DFT results

- ZnMgSi2O6 (space group R3): GGA-PBE shear modulus (Hill average) 94.48 GPa, Young's modulus (Hill average) 242.0 GPa, elastic constant C11 410.4 GPa, elastic constant C12 142.2 GPa, elastic constant C13 71.16 GPa, elastic constant C33 301.9 GPa
- In3AgNa2S6 (space group C2/m): PET-OMat-S (machine-learned potential) shear modulus (Hill average) 22.38 GPa, Young's modulus (Hill average) 58.34 GPa, highest zone-centre vibration of the computed cell 272.7 cm⁻¹, energy of mixing from NaInS2 and AgInS2 in the R-3m structure -0.863 meV/atom, Poisson's ratio (Hill average) 0.303, longitudinal speed of sound in a polycrystal 4.189 km/s
- ZnSe (space group P4/nmm): PBE+D3(BJ) shear modulus (Hill average) 20.04 GPa, Young's modulus (Hill average) 48.79 GPa, elastic constant C11 87.64 GPa, elastic constant C12 16.66 GPa, elastic constant C13 19.47 GPa, elastic constant C33 23.57 GPa; vs expt.: ZnSe (F-43m): shear modulus = 29 GPa (polycrystal, 298 K), Young's modulus = 67 GPa (polycrystal, standard CVD)
- AlScGaInO6 (space group Cm): MACE-MPA-0 (machine-learned potential) shear modulus (Hill average) 65.16 GPa, Young's modulus (Hill average) 169.4 GPa, highest zone-centre vibration of the computed cell 729.0 cm⁻¹, energy of mixing from InGaAl2O6 and InGaSc2O6 in the Cm structure -46.83 meV/atom, Poisson's ratio (Hill average) 0.300, longitudinal speed of sound in a polycrystal 6.889 km/s
- ScSbTe3 (space group P2/m): MACE-MPA-0+D3(BJ) (machine-learned potential) shear modulus (Hill average) 17.74 GPa, Young's modulus (Hill average) 44.02 GPa, highest zone-centre vibration of the computed cell 209.8 cm⁻¹
- TiCsI2Cl (space group P4/mmm): SevenNet-l3i5 (machine-learned potential) shear modulus (Hill average) 12.54 GPa, Young's modulus (Hill average) 31.83 GPa, highest zone-centre vibration of the computed cell 262.8 cm⁻¹
- Zn4SSeTe2 (space group Cm): Stillinger-Weber (force field) shear modulus (Hill average) 33.03 GPa, Young's modulus (Hill average) 87.30 GPa
- Li8Ge2SO7 (space group Pm): SevenNet-0+D3(BJ) (machine-learned potential) shear modulus (Hill average) 36.79 GPa, Young's modulus (Hill average) 94.29 GPa, highest zone-centre vibration of the computed cell 728.3 cm⁻¹, energy of mixing from Li4GeO4 and Li4GeS4 in the Cmcm structure 49.36 meV/atom, Poisson's ratio (Hill average) 0.281, longitudinal speed of sound in a polycrystal 6.318 km/s